First-principles data

MACE-MPA-0 (machine-learned potential) gives CuFeHf₂O₆ (R3) an elastic tensor component C44 of 31.09 GPa, a Poisson's ratio νH in the Hill approximation of 0.366, a longitudinal sound speed in the polycrystalline material of 5.114 km/s, a transverse elastic wave velocity in the polycrystal of 2.352 km/s and a Debye temperature from elastic constants of 345.1 K. PBE+D3(BJ) predicts that In₃GaSe₄ (P3m1) (+2% strain along the [11̄00] axis, no transverse cell relaxation) has a computed electronic band gap of 0.17 eV. PBE+D3(BJ) gives TiMoS₄ (P6̄m2) (-0.75% [11̄00] uniaxial strain) an average transverse strain of 0.155 %. PBE+D3(BJ) gives Hf₃ReS₄Se₄ (P3m1) (P = 4 GPa) an atomic volume of 20.0 Å3/atom.